Simulation summary

According to DFT-PBE, Ru substituting for Co in B20 CoGe (P213) (1 in 16) has an a-axis length of 4.658 Å, an average nearest-neighbor distance at the 13-coordinate dopant site of 2.700 Å and a relative change in volume per atom of 1.262 %.